{"compound": "a-SiO2 with CH3 bonded to surface Si at 4.1 groups/nm²", "system": "I atom (bonded to Si of the surface) of reacted HfI4 (split into HfI3 (on O) and I (on Si)), surface coverage 0.69 nm⁻²", "method": "HSE06 ΔSCF on r2SCAN+rVV10 geometries", "remark": "its lab check passed, but had no case like this; one small patch, and a learned potential made the glass; other products may be lower", "I 3d5/2 core ionization energy (relative to the vacuum level of the surface with no adsorbate, calibrated using one experimental peak) [eV]": 624.98}
{"compound": "pristine NiSi(010) in the Pnma setting with b as the smallest lattice parameter", "system": "I atom (in I2Si; bonded to Si, and to Ni of the surface; one of 2 alike) of reacted SiI4 (split into I2Si (on Ni and Si) and 2 × I (on Ni and Si)), surface coverage 0.89 nm⁻²", "method": "PBEsol ΔSCF on r2SCAN+rVV10 geometries", "remark": "its lab check passed, but had no case like this; the thin slab distorts; the surface is metastable, as it has a lower form; other products may be lower", "iodine 3d5/2 electron binding energy below the Fermi level after calibration against a single experimental peak [eV]": 619.68}
{"compound": "bare α-Al2O3(0001)", "system": "I atom (in I3Si; bonded to Si, and to Al of the surface; one of 2 alike) of reacted SiI4 (split into I3Si (on Al and O) and I (on Al)), coverage 0.73 per nm²", "method": "r2SCAN ΔSCF on r2SCAN+rVV10 geometries", "remark": "its lab check passed, but had no case like this; other products may be lower", "I 3d5/2 core ionization energy (relative to the vacuum level of the surface with no adsorbate, calibrated using one experimental peak) [eV]": 625.98}
{"compound": "Mo(110)-(2×1)-O (θ = 1/2, 3-fold hollow sites)", "system": "I atom (bonded to Hf) of intact adsorbed HfI4, surface coverage 0.89 nm⁻²", "method": "PBEsol ΔSCF on r2SCAN+rVV10 geometries", "remark": "its lab check passed, but had no case like this; a charge-transfer final state, so the main line may lie higher", "iodine 3d5/2 electron binding energy below the Fermi level after calibration against a single experimental peak [eV]": 619.37}
{"compound": "Ru(0001), with a quarter layer of O in hcp hollows (2×2)", "system": "I atom (bonded to Hf) of intact adsorbed HfI4, coverage 0.99 per nm²", "method": "r2SCAN ΔSCF on r2SCAN+rVV10 geometries", "remark": "its lab check passed, but had no case like this; partly dissociated, with a bond stretched by over 18%; a bond of the surface opens", "iodine 3d5/2 electron binding energy below the Fermi level after calibration against a single experimental peak [eV]": 619.15}
{"compound": "adsorbate-free Cu (111) facet", "system": "I atom (bonded to C, and to 2 Cu of the surface) of intact adsorbed EtI, surface coverage 1.14 nm⁻²", "method": "r2SCAN ΔSCF on r2SCAN+rVV10 geometries", "remark": "its lab check passed, but had no case like this", "iodine 3d5/2 electron binding energy below the Fermi level after calibration against a single experimental peak [eV]": 620.47}
{"compound": "CoSi2(111) without adsorbates, its outer trilayer consisting of one Co plane between two Si planes", "system": "I atom (bonded to Si, and to Co of the surface) of intact adsorbed SiH2I2, surface coverage 0.91 nm⁻²", "method": "PBEsol ΔSCF on r2SCAN+rVV10 geometries", "remark": "its lab check passed, but had no case like this; at best metastable, as a reacted form is lower", "iodine 3d5/2 electron binding energy below the Fermi level after calibration against a single experimental peak [eV]": 620.44}
{"compound": "Ir(111) surface with a 1/4 ML (2×2) oxygen overlayer in fcc hollow sites", "system": "I atom (bonded to H, and to Ir of the surface; donating an H bond to O) of intact adsorbed HI, surface coverage 0.98 nm⁻²", "method": "r2SCAN ΔSCF on r2SCAN+rVV10 geometries", "remark": "its lab check passed, but had no case like this; at best metastable, as a reacted form is lower", "iodine 3d5/2 electron binding energy below the Fermi level after calibration against a single experimental peak [eV]": 620.65}
{"compound": "gaseous tantalum pentaiodide (TaI5)", "system": "I atom (bonded to Ta; I-Ta 2.65 Å; one of 3 alike), isolated-molecule calculation", "method": "RPBE ΔSCF on r2SCAN+rVV10 geometries", "remark": "its lab check passed, but lacked some of these elements", "vacuum-referenced I 3d5/2 core-level binding energy calibrated against one experimental peak [eV]": 626.08, "I 3d5/2 XPS chemical shift referenced to the I atom bonded to H in the free HI molecule [eV]": -1.48}
{"compound": "hydroxylated m-HfO2(-111) slab with 2.3 singly coordinated and 2.3 bridge-bonded OH groups per nm² of surface", "system": "I atom (in HHfI2O; bonded to Hf) of the adsorbed product of the step O-HfI3* + H2O → O-HfI2(OH)* + HI (earlier: HfI4 binds at O-H and loses I as HI), surface coverage 0.76 nm⁻²", "method": "PBEsol ΔSCF on r2SCAN+rVV10 geometries", "remark": "its lab check passed, but had no case like this; the product may have lower forms", "I 3d5/2 core ionization energy (relative to the vacuum level of the surface with no adsorbate, calibrated using one experimental peak) [eV]": 624.41}
{"compound": "(111) face of TiN with a full O adlayer, one-third H-capped, occupying the positions of the missing next N layer", "system": "I atom (bonded to Hf; accepting an H bond from O; one of 4 alike) of intact adsorbed HfI4, surface coverage 1.08 nm⁻²", "method": "RPBE ΔSCF on r2SCAN+rVV10 geometries", "remark": "its lab check passed, but had no case like this; an idealized termination", "iodine 3d5/2 electron binding energy below the Fermi level after calibration against a single experimental peak [eV]": 619.43}
{"compound": "bare, unpassivated (110) RuAl", "system": "I atom (bonded to 2 Ru and Al of the surface) of reacted SiH2I2 (split into SiH (on Ru), H (on Ru), I (on Ru) and I (on Al and Ru)), surface coverage 1.00 nm⁻²", "method": "RPBE ΔSCF on r2SCAN+rVV10 geometries", "remark": "its lab check passed, but had no case like this; other products may be lower", "iodine 3d5/2 electron binding energy below the Fermi level after calibration against a single experimental peak [eV]": 619.59}